Computed values

At the r2SCAN ΔSCF on r2SCAN+rVV10 geometries level, an F atom (bonded to B, and to Hf of the surface; F-B 1.45 Å, F-surface Hf 2.29 Å) of intact adsorbed BF3 on bare monoclinic-phase HfO<sub>2</sub> (001) substrate (adsorbed at a surface density of 0.95 × 10¹⁴ per cm²) (remark: its lab check passed, but had no case like this; the surface is metastable, as it has a lower form; partly dissociated, with a bond stretched by over 18%; at best metastable, as a reacted form is lower; a bond of the surface opens) shows a BE(F 1s) relative to E<sub>vac</sub> of the surface prior to adsorption (single-line experimental calibration) of 692.20 eV.
According to PBE0-D3(BJ)//ωB97X-D3(BJ), H<sub>2</sub>O oxidative addition at Rh(Me-amd)(CO)<sub>2</sub> forming RhH(Me-amd)(OH)(CO)<sub>2</sub> in the gas phase (Me-amd: N,N'-dimethylacetamidinate) (remark: the same calculation in ωB97M-V missed its lab check on activation energies) has a 298 K activation enthalpy for the singlet channel measured from the separated-reactant asymptote of 173.8 kJ mol⁻¹.
At the r2SCAN+rVV10 level, the germanium (111) surface, fully chlorine-terminated with one Cl per top Ge atom, after adsorbing 6.4 Cl per nm² (1.25 nm² surface cell) (remark: a rebuilt layer, which a real surface needn't reach) shows a pre-modification mean Bader charge, lifted surface Ge bonded to 1 added Cl of 0.52 e and a post-modification mean Bader charge, lifted surface Ge bonded to 1 added Cl of 1.02 e.
According to r2SCAN+rVV10//rev-vdW-DF2, the reaction Ni(tmeda)(C2H5)Cl* → Ni(tmeda)Cl* + C2H5* on Al-terminated NiAl(100) (tmeda: tetramethylethylenediamine) (remark: the same calculation in rev-vdW-DF2 missed its lab check; a bond is so stretched that an adsorbate may be little more than its pieces; a pose with a barely broken bond is lower; no saddle, as the path falls straight to the products) has an E<sub>max</sub>(proposed path) − E(adsorbed reactant) of 0.05 eV.
According to LAK on r2SCAN geometries, bulk InP (F-43m) in which 3.12% of the phosphorus sites are occupied by antimony (impurity density 6.1×10²⁰ cm⁻³) (ordered neutral dopants, r2SCAN+rVV10 lattice parameters of the pristine host, spin-orbit coupling neglected) (remark: not checked against measurements) has a doping-induced valence band edge shift (aligned at the host cores) of 0.079 eV, a Bloch spectral weight of the VB edge of 93 %, a VBM weight on Sb of 9.2 %, a ΔE<sub>CBM</sub> (doped minus undoped, host cores aligned) of 0.027 eV, a Bloch character retained by the conduction band edge of 96 % and an atom-projected weight of Sb at the conduction band edge E<sub>C</sub> of 0.8 %.
According to r2SCAN+rVV10//rev-vdW-DF2, Si<sub>3</sub>H<sub>8</sub>(ads) → SiH<sub>3</sub>SiHSiH<sub>3</sub>(ads) + H(ads) on iPr-amd-precovered (1.3 nm⁻²) Ni/Si-terminated NiSi(111) (1.54 nm² cell, iPr-amd: N,N'-diisopropylacetamidinate) (remark: the same calculation in rev-vdW-DF2 missed its lab check on clean surfaces' barriers; a lower path, on which other bonds change too, may exist) has an energy of the activated complex relative to the reactant in the gas phase of -0.09 eV.
According to optB86b-vdW on r2SCAN geometries, interstitial Hf in Ta5N6 (space group P63/mcm) (remark: not checked against measurements; it pushes an atom of Ta off its site) has an E<sub>sol</sub>(Hf) vs. bulk Hf of -0.39 eV.
According to LDA, 2D TaOFCl (NbOI<sub>2</sub> prototype), F top / Cl bottom (after relaxation of an initially polar structure) (remark: not checked against measurements; it has no polar well) has a lattice parameter along the metal-oxygen chain axis of 3.808 angstrom, a repeat distance along the halogen-bridged axis of 6.217 angstrom, a thickness t between the top and bottom planes of atoms of 3.48 angstrom, a metal dimerization d<sub>long</sub> − d<sub>short</sub> across the halogen bridges of 0.647 angstrom and an electrostatic potential jump across the slab, top minus bottom vacuum of -1.136 V.
At the G0W0@ωB97X-D3(BJ)//ωB97X-D3(BJ) level, gaseous SiFClI2 (name: chlorofluorodiiodosilane) (remark: not checked against measurements) shows a vertical ionization energy from occupied level 13 (counted from the HOMO, degenerate levels as one) of 21.6 eV, a vertical ionization energy from occupied level 14 (counted from the HOMO, degenerate levels as one) of 22.4 eV, a vertical ionization energy from occupied level 15 (counted from the HOMO, degenerate levels as one) of 26.2 eV and a vertical ionization energy from occupied level 16 (counted from the HOMO, degenerate levels as one) of 37.8 eV.
At the LAK on r2SCAN geometries level, an O atom (bonded to 4 In at 2.14 to 2.58 Å) in In-Ga-Zn oxide (amorphous, 2:1:1 metal atomic ratio) (sample 8, generated by quenching, no defect introduced) (remark: such values missed their lab check; a learned potential made the glass) shows a nuclear quadrupole coupling constant C_Q of ¹⁷O of 1.85 MHz.
According to HSE06 on r2SCAN+rVV10 geometries, cubic rocksalt (B1) AlN with indium and lutetium substituting 8.33% and 8.33% of the cations, respectively (no applied stress, one SQS realization with cell contents Al<sub>40</sub>In<sub>4</sub>Lu<sub>4</sub>N<sub>48</sub>) (remark: not checked against measurements) has a valence-band maximum relative to that of the wurtzite phase, aligned at the anions of 0.81 eV and a ΔE<sub>c</sub> relative to wurtzite (anion-aligned) of 0.77 eV.
According to r²SCAN, interstitial B at the coincidence interface of tetragonal MoSi2(110) with TiN(001) (areal solute density 1/1.06 nm⁻², commensurate 6:12 surface cells, θ = 1.7°, ε(TiN) = 2.7%, -3.8%) (remark: not checked against measurements; an idealized interface, with no sites tried inside the TiN) has a ΔE<sub>FS</sub> of an interstitial solute, bulk MoSi<sub>2</sub> site to MoSi<sub>2</sub> fracture surface (negative if bound) of -1.58 eV.
According to LAK on r2SCAN geometries, In<sub>2</sub>O<sub>3</sub> (Ia-3) doped with tantalum to 4.8×10²⁰ cm⁻³ (1.56% of the indium sites) (periodically repeated neutral dopants, site with 6 O neighbors and point symmetry 2, r2SCAN lattice constants of the pristine host, no SOC) (remark: not checked against measurements; another form is close in energy, and other methods may prefer it) has an E<sub>F</sub> − E<sub>C</sub> (undoped host with the same number of electrons in jellium) of 1.174 eV.
At the rev-vdW-DF2 level, the band of the bend of SiH bonded to two Ge and Si (the higher in wavenumber of 2 such; one mode per cell) at the reacting site before the step Cl* + H* → HCl(g) (at neighbouring atoms of two dimers in one row (Si-Cl and Si-H)) on otherwise clean Si0.25Ge0.75(001)-2×1 (cell area 2.5 nm²) (remark: not checked against measurements) shows an absolute IR intensity A per cell (E-field perpendicular to the surface) of 0.0 km/mol.
At the BEEF-vdW on rescaled rev-vdW-DF2 geometries level, Nb in place of one Ta atom 3.3 Å below the Si-terminated TaSi2(10-12) surface (remark: the same calculation in rev-vdW-DF2 missed its lab check on pure metals) shows an E<sub>sub</sub> (Nb replacing Ta, solid Nb and Ta as references) of -0.21 eV and a segregation energy relative to the equivalent site 4.2 Å below the surface (negative if this site is favored) of 0.01 eV.
According to optB86b-vdW, boron phosphide stacked AbA Ca on MoSSe whose S, Mo and Se planes run from the bottom up (site order bottom to top, uppercase = anion, coherently strained layers) (remark: not checked against measurements) has an E<sub>VBM</sub> − E<sub>vac</sub> (top side) of -5.171 eV and a conduction band minimum relative to the top vacuum level of -4.359 eV.
At the rev-vdW-DF2 level, the reaction Cu(hfac)(cod)* → Cu(cod)* + hfac* on Al/Cu-terminated θ-CuAl2(101) (cod: 1,5-cyclooctadiene, hfac: hexafluoroacetylacetonate) (remark: this method missed its lab check; it probably has a faster way to split) shows an energy barrier for the surface reaction from the adsorbed initial state of 0.37 eV and an energy of the activated complex relative to the reactant in the gas phase of -2.06 eV.
According to PBE0-D3(BJ) on r2SCAN+rVV10 geometries, the reaction S-S + HCl → S-Cl + H-S of one molecule with one S-S bond in GeS<sub>2</sub> glass (arithmetic mean across 2 typical bonds) (remark: barely checked against measurements; a learned potential made the glass; probably about 0.2 eV too low, to judge by coupled cluster on molecules; many such bonds gave no path; the molecule may have easier ways to react) has a reaction barrier measured from the free molecule and the empty glass of 1.65 eV and an E<sub>TS</sub> − E(lowest state of the molecule beside the bond) of 1.94 eV.
At the r²SCAN level, an In atom (with a share of the trapped electrons; neighbours O at 2.09, 2.18, 2.19 and 2.43 Å; nearest metal Zn at 2.64 Å; 1.78 Å from the defect) at an O vacancy with one H 3.6 Å away (charge -1; as H on metal; the missing O was bonded to 2 In, 1 Ga and 1 Zn; the metals nearest to the vacant site are Zn at 1.8 Å, In at 1.8 Å, Zn at 2.5 Å, In at 2.7 Å and In at 3.5 Å) in In-Ga-Zn oxide (amorphous, 4:1:1 metal atomic ratio) (remark: not checked against measurements; a learned potential made the glass; it may ionize in a larger cell; metals trap two of the electrons, and in HSE06 such forms are almost never as stable as charge +1; without the cell's charged background, about 0.2 eV higher per unit of positive charge; with the core hole its sign may differ) shows an In 1s binding energy shift in the initial-state approximation, relative to the In mean in the pristine film of 0.12 eV and an initial-state ΔBE(In 1s) vs. the same atom without the defect of -0.11 eV.
According to r2SCAN+rVV10, a gain peak (mostly the antisymmetric C-H stretch of CH3 bonded to C) in the infrared difference spectrum (after less before, reacting groups only, field normal to the surface, 20 cm-1 line width) of the step O-H* + SiMe3(NEt2) → O-SiMe2(NEt2)* + CH4 on amorphous SiO<sub>2</sub> surface model (OH coverage = 4.1 nm⁻²) (cell area 1.5 nm²) (remark: not checked against measurements; one small patch, and a learned potential made the glass; the product may have lower forms) has an IR intensity increase ΔI per cell, as one line of the same peak height of 19 km/mol.
According to rev-vdW-DF2, the reaction Al(CH3CH(CH2)CH3)I2* → AlI2* + CH3CH(CH2)CH3* on Al/Cu-terminated η2-CuAl(001) (axes b < c < a) (remark: this method puts whole depositions too far uphill) has a reaction energy at infinite separation of the adsorbed species of 0.16 eV.
According to HSE06 on r2SCAN geometries, a Ga atom (bonded to 5 O; 3.78 Å from the defect) at an O vacancy holding one H (charge -1; as H on metal; the missing O was bonded to 3 Ga; nearest metals Ga at 1.9 Å, Ga at 2.0 Å, Ga at 2.5 Å, Ga at 2.9 Å and Zn at 3.0 Å) in amorphous gallium zinc oxide with an atomic Ga:Zn ratio of 5:1 (remark: such values missed their lab check; a learned potential made the glass; metals trap two of the electrons; includes a lasting rearrangement of the glass; the sign means little, as η is near 1) has a nuclear quadrupole coupling constant C_Q of ⁷¹Ga of 15.4 MHz.
At the HISS level, Ir at the Sn position in cassiterite (tin dioxide) (μ<sub>tot</sub>(q = +1) = 2 μB, μ<sub>tot</sub>(q = 0) = 1 μB) (remark: such values missed their lab check) shows a vertical emission energy for radiative electron capture at charge state +1 of 1.19 eV, a Franck-Condon photoionization energy for electron release from charge 0 of 2.72 eV, an E<sub>em</sub> for hole capture at q = 0 (vertical, if radiative) of 1.33 eV and an optical ionization energy (vertical) for hole detrapping from charge +1 of 2.86 eV.
At the LDA on r2SCAN+rVV10 geometries level, a shorted capacitor of polar (Pca21) Hf0.5Zr0.5O2 (001) between Mo(110) electrodes (8 cation planes thick, ordered alloy, bcc Mo strained to fit the film, abrupt single-domain model, polarization counted from cubic fluorite, with 1 O added for each outermost cation at its top interface, polarized away from the top interface) (remark: not checked against measurements) shows an electric field across the film thickness (negative when opposing the polarisation) of -2.0 MV/cm.
According to r²SCAN, zinc interstitial in amorphous Zr<sub>41</sub>Si<sub>11</sub>N<sub>48</sub> (inserted into the largest voids, then relaxed, average over sites) (remark: a learned potential made the glass) has a q<sub>Bader</sub>(Zn) at the lowest-barrier saddle point of 0.02 e, an atoms-in-molecules (AIM) volume of Zn at the saddle of the easiest diffusion jump of 17.2 Å³, a Zn magnetic moment at the saddle point of the easiest hop of 0 Bohr magnetons and a minimum Zn–neighbour separation at the saddle point of the most facile hop of 2.08 angstrom.
According to rev-vdW-DF2, the band of the antisymmetric Si-N stretch of N bonded to Hf and three Si (mixed with the skeletal bend at Si bonded to four N; the higher in wavenumber of 2 such; 4 modes per cell) at the reacting site after the step N-Hf(NH2)(NMe2)2* + NH3 → N-Hf(NH2)2(NMe2)* + HNMe2 (earlier: Hf(NMe2)4 binds at N-H and loses NMe2 as HNMe2, then NH3 replaces the grafted group's NMe2 with NH2, releasing HNMe2) on (0001)-oriented β-Si<sub>3</sub>N<sub>4</sub> with 6.0 NH<sub>2</sub> and 6.0 NH surface species per nm² (cell area 1.5 nm²) (remark: the product may have lower forms) has an average interatomic distance in the bonds that stretch of 1.754 angstrom.
At the r²SCAN level, an O atom (bonded to 1 In and 2 Zn; 3.00 Å from the defect) at interstitial H (charge -1; as H on metal; nearest metals Zn at 1.8 Å, In at 1.9 Å, Zn at 2.3 Å, Zn at 2.9 Å and In at 3.5 Å) in amorphous indium zinc oxide with an atomic In:Zn ratio of 2:1 (remark: such values missed their lab check; a learned potential made the glass; usually not the lowest form at this charge) shows a nuclear quadrupole coupling constant C_Q of ¹⁷O of -2.76 MHz and a quadrupolar asymmetry parameter η<sub>Q</sub> of 0.51.
At the ωB97M-V/SMD//B3LYP-D4 level, aqueous-phase Si–N bond breaking by H<sub>3</sub>PO<sub>4</sub> in silicon nitride modeled by the Si(OH)<sub>3</sub>-NHSi(NH<sub>2</sub>)<sub>3</sub> cluster (associative pathway, 3 additional explicit waters, etchant concentration 1 mol/L) (remark: this method missed its lab check; ωB97M-V's Si-N barriers are far below those from measured etch rates) shows a ΔG‡ at 25 °C (maximum rise in G from the reactants or any prior minimum) of 51.2 kJ mol⁻¹, a log10(k<sub>Eyring</sub>/s⁻¹) per bond at 25 °C with 1 mol/L etchant of 3.8 and a log k<sub>2</sub> (Eyring, per bond, k<sub>2</sub> in M⁻¹ s⁻¹, 25 °C, infinite dilution) of 6.9.
At the ωB97M-V//ωB97X-D3(BJ) level, the gas-phase abstraction Cu(P(CH3)3)(acac) + OH → Cu(CH3C(O)CHC(CH2)O)(P(CH3)3) + H2O (acac: acetylacetonate) (remark: this method missed its lab check on activation energies) shows a H(TS) − H(separated reactants) at 298 K on the doublet (S = 1/2) surface of -8.3 kJ mol⁻¹.
According to r2SCAN+rVV10, Ta(NMe2)5 adsorbed on bare In0.5Ga0.5As(110) (associative (non-dissociative) adsorption at 0.51 nm⁻²) (remark: the alloy is an ordered stand-in) has an energy cost of deforming the surface to its adsorbed geometry of 0.25 eV, an E<sub>def</sub>(adsorbate) of 1.58 eV, an interaction energy of the deformed adsorbate and surface of -3.15 eV and a nonlocal dispersion contribution to the adsorption energy of -0.89 eV.
According to HSE, the O interstitial at the SiO<sub>2</sub>/Si<sub>0.75</sub>Ge<sub>0.25</sub>(001) interface (Si<sub>0.75</sub>Ge<sub>0.25</sub> strained to Si) (depth 0.1 Å in Si<sub>0.75</sub>Ge<sub>0.25</sub> (interface 1), 2-fold Si coordination for q = 0, 2-fold for q = -2) (remark: one site in one model; its rebonding leaves an atom further out short of a bond; this method missed its lab check) has a one third of the trace of the 29Si hyperfine tensor A, atom with the most spin, charge state -1 of -316.4 MHz.
At the ωB97X-D3(BJ) level, gaseous Fe(dmbd)(CO)3⁺ (doublet, cation of: tricarbonyl(2,3-dimethylbutadiene)iron) shows a lowest spin population on any one carbonyl ligand from Hirshfeld analysis of 0.01 and a maximum Hirshfeld spin on an individual carbonyl ligand of 0.02.